Compound, Space group, Functional, Remark, E_f [eV per atom], observed
monoclinic Ba2 Br2 Hg1 O1 S1, "Cm, no. 8", DFT (PBEsol), -, -1.83, -
cubic Ag1 Al1 Mg1 Ni1, "F-43m, no. 216", DFT-LDA, -, -0.29, -
tetragonal Ir1 Rh2, "I4/mmm, no. 139", HSE06 hybrid DFT, -, -0.01, -
HgZnS2, R3m, MACE-MPA-0 (machine-learned potential), -, -0.44, -
tetragonal Al4 Ga3 Sb7, "I-4m2, no. 119", HSE06 hybrid DFT, -, -0.27, -
tetragonal Cu2 Ge1 Mg1 Te4, "I-4, no. 82", HSE06 hybrid DFT, -, -0.39, -
BeZn2CdS4, P-42m, MACE-MPA-0 (machine-learned potential), -, -0.79, -
monoclinic Cu2 Ga2 S3 Se1, "C2, no. 5", DFT (PBEsol), -, -0.57, -
cubic Pt4 Ru1 Ta1, "F-43m, no. 216", DFT-LDA, doubtful: it includes the strain energy of another functional's geometry, 0.03, -
tetragonal C1 In2 S1, "I-42d, no. 122", WC, -, 0.14, -
trigonal Ge6 S1 Te5, "P-3m1, no. 164", r²SCAN+rVV10+SOC, -, -0.03, -
trigonal Pt2 S2 Te4 Zr1, "P3m1, no. 156", r²SCAN+rVV10, -, -0.60, -
MoNi, P4/nmm, DFT (PBEsol), -, 0.07, -
cubic Mo1 O4 Sn1, "P2_13, no. 198", DFT-LDA, doubtful: it includes the strain energy of another functional's geometry, -2.02, -
YZnNiGe2, I-4m2, OFR2, doubtful: it includes the strain energy of another functional's geometry, -0.59, -
rhombohedral Cr1 Mn3 Ta2, "R-3m, no. 166", r2SCAN meta-GGA, doubtful, -0.07, -
tetragonal Cu1 Pt1 Rh2, "I-4m2, no. 119", r2SCAN meta-GGA, -, -0.05, -
ZnAl2SnN4, Pm, r2SCAN meta-GGA, -, -0.78, -
orthorhombic As2 Ga4 N1 P1, "Amm2, no. 38", DFT (PBEsol), -, -0.20, -
monoclinic Ag2 In3 Ir1, "P2/m, no. 10", LAK, doubtful: it includes the strain energy of another functional's geometry, 0.12, -
tetragonal Ba1 Ga2 Te4, "P4/nbm, no. 125", HSE06 hybrid DFT, -, -0.95, -
trigonal Hg2 Mg1 Te6 Zn3, "P3m1, no. 156", PET-OMAD-S+D3(BJ) (machine-learned potential), -, -0.27, -
trigonal Ba1 F6 Ni1 Zn1, "P312, no. 149", DFT (PBEsol), -, -2.62, -
trigonal N4 Nb2 Ru1 Ta1, "P3m1, no. 156", r2SCAN meta-GGA, -, -0.74, -
tetragonal Ca1 Ga2 Ni1 Ru1, "I-4m2, no. 119", HSE06 hybrid DFT, -, -0.44, -
tetragonal C1 Si1, "P4_2/mnm, no. 136", DFT-LDA, -, -0.17, "C1 Si1 (3C, F-43m): formation enthalpy = -62.7 kJ/mol, or -0.325 eV/atom (298 K)"
InGa2Al3As4BiSb, Cm, DFT (PBEsol), -, -0.18, -
monoclinic Ag1 In2 Na1 S2 Te2, "C2, no. 5", r²SCAN+D3(BJ)-ATM, -, -0.68, -
orthorhombic Al1 W1, "Cmcm, no. 63", PET-MAD-S 1.6 (machine-learned potential), -, -0.01, -
tetragonal As4 Ge1 Mg2 Si1, "I-4, no. 82", WC, -, -0.26, -
LaZnGaAl2, Imm2, DFT (PBEsol), -, -0.46, -
orthorhombic Ag1 Cs4 Cu3, "Pmm2, no. 25", AM05, -, 0.36, -